When a Hf atom (bonded to 4 F, and to 3 O of the surface) of intact adsorbed HfF4 on a-HfO2 (6.7 OH/nm²) (adsorbed at an areal density of 0.84/nm²) is calculated with PBEsol ΔSCF on r2SCAN+rVV10 geometries (remark: not checked against measurements; one small patch, and a learned potential made the glass; less sure for a transition metal in a compound), the Hf 4f7/2 chemical shift referenced to the hafnium atom bonded to 4 F in the free HfF4 molecule is -3.33 eV.

We ran PBEsol ΔSCF on r2SCAN+rVV10 geometries on a Hf atom (in C3H11HfO6Ti; bonded to 4 O, and to 2 O of the surface) of the adsorbed product of the step Hf-O-H* + Ti(OMe)4 → Hf-O-Ti(OMe)3* + MeOH (earlier: HfCl4 binds at O-H and loses Cl as HCl, then H2O replaces the grafted group's Cl with OH, releasing HCl (three times)) on OH-terminated α-cristobalite SiO2(101) bearing 4.9 single Si–OH groups per square nanometer (adsorbed at an areal density of 0.61/nm²) (remark: not checked against measurements; the product may have lower forms; less sure for a transition metal in a compound) and found that its Hf 4f7/2 chemical shift referenced to the hafnium atom bonded to 4 Cl in the free HfCl4 molecule is -1.81 eV.

We ran HSE06 ΔSCF on r2SCAN+rVV10 geometries on a Hf atom (in C6H18HfN3; bonded to 3 N, and to 2 O of the surface) of the adsorbed product of the step Hf(NMe2)4 → Hf(NMe2)3* + NMe2* on pristine (10-10)-oriented slab of wurtzite-phase ZnO (adsorbed at an areal density of 0.75/nm²) (remark: not checked against measurements; the product may have lower forms; less sure for a transition metal in a compound) and found that its Hf 4f7/2 BE shift vs. Hf coordinated by 4 N in a free TDMAH molecule is 1.03 eV.

We ran r2SCAN ΔSCF on r2SCAN+rVV10 geometries on a Hf atom (in Cl3Hf; bonded to 3 Cl, and to 3 O of the surface) of the adsorbed product of the step O-H* + HfCl4 → O-HfCl3* + HCl on fully OH-functionalized Si(111), one OH per top-layer atom (adsorbed at an areal density of 0.87/nm²) (remark: not checked against measurements; an idealized termination; the product may have lower forms; less sure, as electrons probably drifted into a level that the hole pulls down; less sure for a transition metal in a compound) and found that its Hf 4f7/2 chemical shift referenced to the hafnium atom bonded to 4 Cl in the free HfCl4 molecule is -2.91 eV and its electronic relaxation part of the hafnium 4f7/2 XPS shift, referenced to Hf attached to 4 Cl in HfCl4 vapour is -1.49 eV.

When a Hf atom (in C9H17HfN2; bonded to 2 N and 5 C, and to N of the surface) of the adsorbed product of the step N-H* + HfCp(NMe2)3 → N-Hf(C5H5)(NMe2)2* + HNMe2 on β-Si3N4(0001) with 6.0 NH2 and 6.0 NH per nm² (coverage 0.67 per nm²) is calculated with r2SCAN ΔSCF on r2SCAN+rVV10 geometries (remark: not checked against measurements; the product may have lower forms; less sure for a transition metal in a compound), the hafnium 4f7/2 binding energy minus that of hafnium bonded to 3 nitrogen and 5 carbon atoms in gaseous HfCp(NMe2)3 is -0.67 eV, the initial-state part of the Hf 4f7/2 shift (relative to Hf bonded to 3 N and 5 C in gaseous HfCp(NMe2)3) is 0.14 eV and the final-state (screening) part of the Hf 4f7/2 shift (relative to Hf bonded to 3 N and 5 C in gaseous HfCp(NMe2)3) is -0.81 eV.

We ran PBEsol ΔSCF on r2SCAN+rVV10 geometries on a Hf atom (bonded to 3 N and 5 C, and to N of the surface) of intact adsorbed HfCp(NMe2)3 on bare cubic TaN(100), distorted (coverage 0.65 per nm²) (remark: not checked against measurements; the thin slab distorts; the surface is metastable, as it has a lower form; the slab is probably too thin, so it may be 0.4 eV off; a bond of the surface opens; less sure for a transition metal in a compound) and found that its core-level Hf 4f7/2 binding-energy shift (relative to Hf bonded to 3 N and 5 C in gaseous HfCp(NMe2)3, after adding the adsorbate-free surface's work function) is -1.17 eV.